First-principles data

According to r²SCAN+rVV10, C$_{5}$H$_{8}$N$_{10}$ (P2$_{1}$, no. 4) has an elastic constant C$_{44}$ of 10.5 GPa, an elastic constant C$_{55}$ of 6.5 GPa, an elastic constant C$_{66}$ of 5.6 GPa, an elastic constant C$_{15}$ of 1.2 GPa, an elastic constant C$_{25}$ of 1.7 GPa and an elastic constant C$_{35}$ of 4.4 GPa.
According to r2SCAN, Al$_{3}$MoZr$_{2}$ (R$\bar{3}$m, no. 166) has a net magnetization of 0.06 μB per atom.
According to r²SCAN+rVV10, C$_{16}$H$_{28}$N$_{2}$O$_{5}$S (P1, no. 1) has a zz component of the S electric-field-gradient tensor in its principal axis system of -19.8 ×10²¹ V/m², a S quadrupolar asymmetry parameter η$_{Q}$ of 0.45, a S quadrupolar coupling constant C$_{Q}$ (absolute value) of 33.3 MHz and a highest S NQR frequency of 17.2 MHz.
At the r²SCAN+U level, AuCs$_{2}$CuF$_{8}$ (Immm, no. 71) shows an average Bader volume of Cs of 32.9 Å^3, an average Bader volume of Cu of 9.4 Å^3, an average Bader volume of Au of 20.3 Å^3 and an average Bader volume of F of 14.7 Å^3.